First-principles data

O vacancy with one H inside, in amorphous InSnO (cation ratio In:Sn = 9:1) by HSE06 (relaxed in HSE06) (remark: a learned potential made the glass; not checked against measurements) => standard deviation over sites of the reaction energy per H of filling the vacancy from H2 gas (charge 0 when empty and +1 when filled, Fermi level at the conduction band minimum) 0.29 eV, standard deviation over sites of the reaction energy per H of filling the vacancy from H2 gas (charge +2 when empty and +1 when filled, Fermi level at the conduction band minimum) 0.34 eV